Computed values

| Compound | Space group | System | Functional | Remark | Result |
|---|---|---|---|---|---|
| Hf3Si3N8 | P-6 | - | PBE | - | lowest zone-centre optic mode frequency (negative when imaginary) 27.25 cm⁻¹; mean clamped-ion dielectric constant 5.524; orientationally averaged refractive index in the long-wavelength limit 2.350; refractive index difference n_e − n_o 0.068 |
| InGaAsSb | Pmm2 | (001) biaxial strain, ε = -0.75% | PBEsol | - | lowest zone-centre optic mode frequency (negative when imaginary) 46.23 cm⁻¹ |
| lanthanum scandate (LaScO₃) | P6₃/mmc | +1% strain applied along the [0001] axis | PBEsol | - | lowest zone-centre optic mode frequency (negative when imaginary) 76.69 cm⁻¹; mean clamped-ion dielectric constant 4.486 |
| PtPdGeSi | Pm | - | PET-OMat-S (machine-learned potential) | - | lowest zone-centre optic mode frequency (negative when imaginary) 47.26 cm⁻¹ |
| zinc-blende ZnS | F4̄3m | (001) biaxial strain, ε = -2.4% | LDA | - | lowest zone-centre optic mode frequency (negative when imaginary) 301.9 cm⁻¹ |
| ThPt₃ | Pm3̄m | - | SevenNet-0 (machine-learned potential) | - | lowest zone-centre optic mode frequency (negative when imaginary) 53.67 cm⁻¹ |
| VIrSi | P6̄2m | - | PET-OMat-S (machine-learned potential) | - | lowest zone-centre optic mode frequency (negative when imaginary) 86.72 cm⁻¹ |
| Li₄SnS₃O | Cmc2₁ | - | SevenNet-l3i5 (machine-learned potential) | - | lowest zone-centre optic mode frequency (negative when imaginary) 54.46 cm⁻¹ |
| InGa₃AlP₅ | R3m | - | GFN1-xTB (tight binding) | - | lowest zone-centre optic mode frequency (negative when imaginary) 41.49 cm⁻¹ |
| alpha-germanium nitride | - | - | SevenNet-l3i5 (machine-learned potential) | - | lowest zone-centre optic mode frequency (negative when imaginary) 106.2 cm⁻¹ |
| Li2MgPb | Fm-3m | - | LDA | - | lowest zone-centre optic mode frequency (negative when imaginary) 141.1 cm⁻¹ |
| ordered RuGe₀.₅Si₀.₅ | P2₁ | - | MACE-MPA-0 (machine-learned potential) | - | lowest zone-centre optic mode frequency (negative when imaginary) 122.1 cm⁻¹ |
| Sb₂SeTe₂ | - | atomically thin sheet, +1% uniaxial strain along the shortest lattice vector | PBEsol | - | lowest zone-centre optic mode frequency (negative when imaginary) 50.16 cm⁻¹ |
| ordered ZrS₁.₅Se₀.₅ | P3̄m1 | - | GFN1-xTB (tight binding) | doubtful: it relaxed to a cell whose proportions differ from the given one's by over 8% | lowest zone-centre optic mode frequency (negative when imaginary) 11.64 cm⁻¹ |
| ordered Sn₀.₅Si₀.₅O₂ | Cmmm | under biaxial strain of +1% in the (010) plane, other dimensions fixed | SevenNet-l3i5 (machine-learned potential) | - | lowest zone-centre optic mode frequency (negative when imaginary) 161.6 cm⁻¹ |
| AgCu₃Co₂Bi₂ | R3m | - | MACE-MPA-0 (machine-learned potential) | - | lowest zone-centre optic mode frequency (negative when imaginary) 43.43 cm⁻¹ |
| aluminum antimonide (AlSb) | Pmmn | (100) biaxial strain, ε = +0.8% | PBE | - | lowest zone-centre optic mode frequency (negative when imaginary) 19.32 cm⁻¹ |
| InGa₂Al₃P₆ | Pm | - | MACE-MPA-0 (machine-learned potential) | - | lowest zone-centre optic mode frequency (negative when imaginary) 65.85 cm⁻¹ |
| La₂SiGeO₇ | Cm | - | PBEsol | - | lowest zone-centre optic mode frequency (negative when imaginary) 58.09 cm⁻¹ |
| indium monoselenide (InSe) | - | atomically thin sheet, both in-plane lattice constants changed by +2% | LDA | - | lowest zone-centre optic mode frequency (negative when imaginary) 36.92 cm⁻¹ |
| InGaPAs | Pmm2 | (001) biaxial strain, ε = +1.5% | LDA | - | lowest zone-centre optic mode frequency (negative when imaginary) 66.56 cm⁻¹ |
| hexagonal boron nitride | - | +1% strain applied along the [11̄00] axis | vdW-DF-cx | - | lowest zone-centre optic mode frequency (negative when imaginary) 56.60 cm⁻¹ |
| ReAg₂Cl₆ | R3̄ | - | rVV10 | not the ground state | lowest zone-centre optic mode frequency (negative when imaginary) 17.19 cm⁻¹ |
| NbTlAlAs₂ | P4̄m2 | - | PET-OMat-S (machine-learned potential) | - | lowest zone-centre optic mode frequency (negative when imaginary) 38.83 cm⁻¹ |
| Ge₅Si | P3m1 | (112̄0) biaxial strain, ε = +2.25% | PBE | - | lowest zone-centre optic mode frequency (negative when imaginary) 57.51 cm⁻¹ |
| LiBiZr₂O₆ | R3 | - | SevenNet-0 (machine-learned potential) | - | lowest zone-centre optic mode frequency (negative when imaginary) 113.4 cm⁻¹ |
| ordered In₀.₅Ga₀.₅As | P3m1 | - | MACE-MPA-0 (machine-learned potential) | - | lowest zone-centre optic mode frequency (negative when imaginary) 38.59 cm⁻¹ |
| ordered TiS₁.₅Se₀.₅ | P3m1 | - | GFN1-xTB (tight binding) | doubtful: it relaxed to a cell whose proportions differ from the given one's by over 8% | lowest zone-centre optic mode frequency (negative when imaginary) -32.09 cm⁻¹ |
| ordered In₀.₂₅Al₀.₇₅Sb | Amm2 | - | PBEsol | - | lowest zone-centre optic mode frequency (negative when imaginary) 33.21 cm⁻¹ |
| Mn6AlBSb | P-6 | - | PET-OMat-S (machine-learned potential) | - | lowest zone-centre optic mode frequency (negative when imaginary) 98.57 cm⁻¹ |
| BaCaTi₂O₆ | Amm2 | - | PBEsol | - | lowest zone-centre optic mode frequency (negative when imaginary) -36.79 cm⁻¹; mean clamped-ion dielectric constant 5.949; orientationally averaged refractive index in the long-wavelength limit 2.439 |
| CsCl-type LiHg | Pm-3m | +0.75% uniaxial strain along [110] | PET-OMat-S (machine-learned potential) | - | lowest zone-centre optic mode frequency (negative when imaginary) 236.9 cm⁻¹ |